Computed values

SrCa3Ti4O12 [Pm, #6] by r2SCAN meta-GGA → isochoric specific heat at 298 K 0.663 J/(g K)
MgSiTeO6 [P-31c, #163] by r2SCAN meta-GGA → isochoric specific heat at 298 K 0.534 J/(g K)
V2Te2O7F2 [P-1, #2] by r2SCAN+U+rVV10 → isochoric specific heat at 298 K 0.485 J/(g K)
SrNi2V2O8 [R-3, #148] by r2SCAN+U → isochoric specific heat at 298 K 0.559 J/(g K)
Nd3Si2S8I [C2/c, #15] by r2SCAN meta-GGA → isochoric specific heat at 298 K 0.352 J/(g K)
Sm3AgSiS7 [P63, #173] by r2SCAN meta-GGA → isochoric specific heat at 298 K 0.332 J/(g K)
Ba4Co3NbO12 [P1] by r2SCAN+U → isochoric specific heat at 298 K 0.388 J/(g K)
C2H6KN4O4P [Fdd2, #43] by r2SCAN+rVV10 → isochoric specific heat at 298 K 0.944 J/(g K)